Computed values

Within r2SCAN+rVV10, the reaction acetone → C3H5O* + H* (by C-H scission) on clean W(110) (slab cell with a surface area of 1.13 nm²) (remark: not checked against measurements) is found to have an annealed-surface reaction energy, separated reactants to adsorbed products of -2.92 eV.

Within HSE06-D3(BJ)//r2SCAN+rVV10 with a CCSD(T) cluster correction, the etch step (*Si)SiH2(OH) + H(g) → *Si• + SiH3(OH)(g) (H• breaking the last Si-Si back bond) on hydrogen-terminated silicon (111) with one Si-H bond per top-layer atom (1.15 nm² slab model) (remark: not checked against measurements) is found to have a ΔE (separated reactants → separated products) of -0.94 eV.

CH3CH(CH3)NCCHN(ads) → CH3C(CH3)NCCHN(ads) + H(ads) on CoAl(110) with mixed Al/Co termination was studied in optB88-vdW//rev-vdW-DF2 (remark: not checked against measurements), where its energy change of the surface reaction, each species adsorbed on its own equals -0.48 eV.

Within r2SCAN+rVV10//rev-vdW-DF2, decomposition of surface-bound Ni(PF3) to Ni* and PF3* on Al/Ni-terminated NiAl (110) (remark: this method puts whole depositions too far uphill) is found to have an energy change of the surface reaction, each species adsorbed on its own of 0.33 eV.

The reaction Hf-O + HF → Hf-F + H-O of one molecule with one Hf-O bond in amorphous HfO2 (at one 1.92 Å bond picked for a low transition state and for a low product, with the attacked Hf bonded to 7 O, and the leaving O to 2 Hf at an angle of 113° to the bond) was studied in r2SCAN+rVV10 (remark: this method missed its lab check on reaction energies; a learned potential made the glass; other bonds change too; the search is unsure in glasses with a metal; the molecule falls apart with no barrier; the attacked bond doesn't fully break), where its ΔE_rxn (vs. free molecule + empty glass, negative = favourable) equals -1.73 eV.

Within rev-vdW-DF2, the elementary step Al(CH3)3Cl* + * → Al(CH3)3* + Cl* on θ-CuAl2(001) with Al termination (remark: this method puts whole depositions too far uphill) is found to have an energy change of the surface reaction, each species adsorbed on its own of -0.15 eV.

the reaction Ni(iPr-dad)2* + O* → Ni(CH3CH(CH3)NCHCHNC(CH3)CH3)(iPr-dad)* + OH* on Ni(111) (iPr-dad: 1,4-diisopropyl-1,4-diazabutadiene) was studied in r2SCAN+rVV10//rev-vdW-DF2 (remark: this method puts whole depositions too far uphill; its magnetic state may differ from rev-vdW-DF2's), where its energy change of the surface reaction, each species adsorbed on its own equals -1.24 eV.

The reaction [C4H4S]* + Ru(tmm)(CO)3 → [C4H4S]Ru(tmm)(CO)2* + CO (Ru(tmm)(CO)3 = tricarbonyl(trimethylenemethane)ruthenium) at a full inhibitor layer of thiophene (bound by thiophene → C4H4S*; 2.5 per nm²) on bare Ru(0001) (1.57 nm² cell) was studied in optB88-vdW//r2SCAN+rVV10 (remark: not checked against measurements; the separated products may be too high), where its ΔE_rxn (separated reactants → separated products) equals 0.42 eV.

the reaction Ti(cyclo[CCHCHCHCH])(N(CH3)2)3* → Ti(N(CH3)2)3* + cyclo[CCHCHCHCH]* on N/Ti-terminated TiN(100) was studied in r2SCAN+rVV10//rev-vdW-DF2 (remark: this method puts whole depositions too far uphill), where its energy change of the surface reaction, each species adsorbed on its own equals 0.93 eV.

the reaction Ni(tmeda)Cl2* → NiCl2* + tmeda* on Ni-terminated δ-Ni2Si(100) (axes b < a < c) (tmeda: tetramethylethylenediamine) was studied in rev-vdW-DF2 (remark: this method puts whole depositions too far uphill), where its energy change of the surface reaction, each species adsorbed on its own equals -1.69 eV.

The reaction Si-N + H2 → Si-H + H-N of one molecule with one Si-N bond in silicon-rich a-SiN:H ([H] = 13 at.%, cell composition Si52N56H16) (lowest obtained in a survey of bonds of the same type) was studied in PBE0-D3(BJ) on r2SCAN+rVV10 geometries (remark: the same calculation in r2SCAN+rVV10 missed its lab check on reaction energies; the glass is a bond-switching model), where its ΔE_rxn (vs. free molecule + empty glass, negative = favourable) equals -0.95 eV.

The reaction O-H* + Mo(NMe2)4 → O-Mo(NMe2)3* + HNMe2 (Mo(NMe2)4 = tetrakis(dimethylamido)molybdenum) at a full inhibitor layer of (dimethylamino)trimethylsilane (bound by SiMe3(NMe2) + H* → SiC3H9* + C2H7N; 2.7 per nm²), less one molecule per cell, on amorphous Al2O3 film surface with an areal OH density of 7.2/nm² (slab cell with a surface area of 1.11 nm²) was studied in HSE06-D3(BJ)//r2SCAN+rVV10 (remark: not checked against measurements; one patch of a glass that a learned potential made; the slab has a lower form), where its ΔE, separated reactants → adsorbed products equals -0.78 eV and its ΔE_rxn (separated reactants → separated products) equals -0.70 eV.

The reaction Ru(PhEt)(Et-chd) → Ru(PhEt)* + Et-chd (Ru(PhEt)(Et-chd) = (1-ethyl-1,4-cyclohexadiene)(ethylbenzene)ruthenium) at a full inhibitor layer of butylphosphonic acid (bound by BuPO3H2 + OH* → PC4H10O3* + H2O; 0.7 per nm²) on SiOCH, modeled as methylated amorphous SiO2 with 2.8 Si-CH3 and 1.4 OH per nm² (slab cell with a surface area of 1.45 nm²) was studied in optB88-vdW//r2SCAN+rVV10 (remark: not checked against measurements; one patch of a glass that a learned potential made; the slab may have a lower form), where its ΔE_rxn (separated reactants → separated products) equals 3.11 eV.

The reaction BuPO3H2 → O2P(OH)Bu* + H* (by O-H scission; BuPO3H2 = butylphosphonic acid) on clean Cu(111) (slab cell with a surface area of 1.48 nm²) was studied in optB88-vdW//r2SCAN+rVV10 (remark: not checked against measurements), where its annealed-surface reaction energy, separated reactants to adsorbed products equals -1.32 eV.

Within r2SCAN+rVV10, the etch step *PtF + *F → PtF2(g) (the Pt is an adatom, and takes F from the terrace) on F-covered Pt(111) (0.9 F atoms per nm² on the terrace) (A = 1.07 nm² per surface cell) (remark: not checked against measurements; its electronic state is in doubt; the open-shell product is less sure) is found to have a reaction energy with the separated products as the final state of 2.89 eV and a desorption energy of the gaseous product from its lowest adsorbed form found of 3.02 eV.

Within RPBE//rev-vdW-DF2, HF* → F* + H* on O-precovered Rh(111) (11.9 O/nm²) (lateral cell area: 1.01 nm²) (remark: not checked against measurements) is found to have an energy change of the surface reaction, each species adsorbed on its own of 0.85 eV.